{"formula": "NbMoS4", "sg": "P-6m2", "xc": "vdW-DF3-opt2", "magnetic moment [μ_B/atom]": 0.0}
{"formula": "Pt5SnP", "sg": "P4/mmm", "xc": "r²SCAN", "magnetic moment [μ_B/atom]": 0.0}
{"formula": "Hf4AsSe3", "sg": "P-6m2", "xc": "PBEsol", "magnetic moment [μ_B/atom]": 0.0}
{"formula": "BPO3F2", "sg": "Cc", "xc": "r²SCAN", "magnetic moment [μ_B/atom]": 0.0}
{"formula": "ScSCl", "sg": "P21/m", "xc": "rev-vdW-DF2", "magnetic moment [μ_B/atom]": 0.0}
{"formula": "ScOs2", "sg": "P63/mmc", "xc": "r²SCAN", "magnetic moment [μ_B/atom]": 0.0}
{"formula": "ThIn3", "sg": "I4/mmm", "xc": "r²SCAN", "magnetic moment [μ_B/atom]": 0.0}
{"formula": "Tb2GeTe", "sg": "R-3m", "xc": "r²SCAN", "remark": "4f moments left out", "magnetic moment [μ_B/atom]": 0.0}
{"formula": "ErCuP2", "sg": "Pnma", "xc": "r²SCAN", "remark": "4f moments left out", "magnetic moment [μ_B/atom]": 0.0}
{"formula": "BaCuAg", "sg": "Pmma", "xc": "PBE", "magnetic moment [μ_B/atom]": 0.0}
{"formula": "Na3Sb2Br9", "sg": "C2", "xc": "r²SCAN", "magnetic moment [μ_B/atom]": 0.0}
{"formula": "NaI (sodium iodide)", "sg": "Fm-3m", "xc": "r²SCAN", "magnetic moment [μ_B/atom]": 0.0}
{"formula": "LiAlTeCl2", "sg": "Pmn2_1", "xc": "r²SCAN", "magnetic moment [μ_B/atom]": 0.0}
{"formula": "ThIrP", "sg": "P6_3/mmc", "xc": "r²SCAN", "magnetic moment [μ_B/atom]": 0.0}
{"formula": "Mg2BiI", "sg": "R-3m", "xc": "r²SCAN", "magnetic moment [μ_B/atom]": 0.0}
{"formula": "AcSbTe", "sg": "Cmce", "xc": "rev-vdW-DF2", "magnetic moment [μ_B/atom]": 0.0}